Simulation summary

| Compound | Space group | Functional | K0 [GPa] | experimental value |
|---|---|---|---|---|
| orthorhombic Mn3FeV2Al2 | Fmmm, no. 69 | MACE-MPA-0 (machine-learned potential) | 178 | - |
| rhombohedral MgAl2S4 | R-3m, no. 166 | DFT (LDA) | 46 | - |
| monoclinic PbCdSSe | P2/m, no. 10 | PET-OMAD-S (machine-learned potential) | 61 | - |
| rhombohedral ScInS2 | R3m, no. 160 | SevenNet-l3i5 (machine-learned potential) | 45 | - |
| rhombohedral FeCo4Ni2 | R3m, no. 160 | SevenNet-0 (machine-learned potential) | 223 | - |
| trigonal Pt2Ni3Sn4 | P3m1, no. 156 | MACE-MPA-0 (machine-learned potential) | 117 | - |
| Ti3Pt2NiSi3 | P3m1 | PET-OMat-S (machine-learned potential) | 159 | - |
| cubic Al2Ga2PAs3 | F-43m, no. 216 | DFT-PBEsol | 74 | - |
| rhombohedral Al4Ti3O12 | R-3, no. 148 | MACE-MPA-0 (machine-learned potential) | 222 | - |
| tetragonal SrCoS2 | P4/nmm, no. 129 | PET-OMat-S (machine-learned potential) | 63 | - |
| tetragonal RuGa2 | P4/mmm, no. 123 | DFT-PBEsol | 146 | - |
| orthorhombic InVO4 | Cmcm, no. 63 | DFT (r2SCAN) | 88 | bulk modulus 69 GPa (CrVO4-type) |
| C15 TiCo2 | Fd-3m | DFT-PBEsol | 230 | - |
| cubic PuPt2 | Fd-3m, no. 227 | DFT-PBEsol | 187 | - |
| orthorhombic Ti5Al3 | Cmmm, no. 65 | EAM (force field) | 77 | - |
| CdZn6Se7 | R3m | hybrid DFT (HSE06) | 60 | - |